LaCoNiGa5 in C2/m
functional: SevenNet-0 (machine-learned potential)
v_t (polycrystal): 1.690 km s⁻¹
elastic-constant Debye temperature T_D: 220.7 K

NBT (NaBiTi2O6) in P4mm
functional: HSE06
v_t (polycrystal): 2.424 km s⁻¹
elastic-constant Debye temperature T_D: 343.7 K

Ti5Ir in P4/mmm
functional: PBEsol
v_t (polycrystal): 2.882 km s⁻¹
elastic-constant Debye temperature T_D: 381.8 K

Ag2B2SSe3 in C2, C2 order with 33% unlike pairs
functional: PET-OMat-S (machine-learned potential)
v_t (polycrystal): 1.621 km s⁻¹
elastic-constant Debye temperature T_D: 206.3 K

CsAlSe2 in C2/c, same cell size and shape as CsGaSe2
functional: r2SCAN
v_t (polycrystal): 1.422 km s⁻¹
elastic-constant Debye temperature T_D: 144.2 K

Fe7Ga in I4/mmm
functional: r2SCAN
v_t (polycrystal): 2.693 km s⁻¹
elastic-constant Debye temperature T_D: 394.7 K

ordered Sn0.25Ge0.125Si0.625 in Amm2
functional: PBEsol
v_t (polycrystal): 3.374 km s⁻¹
elastic-constant Debye temperature T_D: 388.4 K

K2MgZrSe3S in P1
functional: PET-OMat-S (machine-learned potential)
v_t (polycrystal): 2.490 km s⁻¹
elastic-constant Debye temperature T_D: 277.9 K

SrLuFe2O5 in P4/mmm
functional: PBEsol
v_t (polycrystal): 3.208 km s⁻¹
elastic-constant Debye temperature T_D: 474.1 K

GaBN2 in P3m1
functional: PBEsol
v_t (polycrystal): 5.120 km s⁻¹
elastic-constant Debye temperature T_D: 828.8 K

Ag2CoAl3 in P4/mmm
functional: r2SCAN
v_t (polycrystal): 2.583 km s⁻¹
elastic-constant Debye temperature T_D: 354.0 K

TiPdSi in P-62m
functional: r2SCAN
v_t (polycrystal): 3.567 km s⁻¹
elastic-constant Debye temperature T_D: 483.0 K

NaHSe in P21/m
functional: PBEsol
v_t (polycrystal): 1.540 km s⁻¹
elastic-constant Debye temperature T_D: 193.6 K

SrCuZnAs2 in C2
functional: PET-OMAD-S (machine-learned potential)
v_t (polycrystal): 1.924 km s⁻¹
elastic-constant Debye temperature T_D: 237.7 K

ordered ZnS0.25Se0.75 in Pmm2
functional: PBEsol
v_t (polycrystal): 2.431 km s⁻¹
elastic-constant Debye temperature T_D: 290.9 K

CsRbNa2SeS in Amm2
functional: PET-MAD-S 1.6 (machine-learned potential)
v_t (polycrystal): 1.816 km s⁻¹
elastic-constant Debye temperature T_D: 192.7 K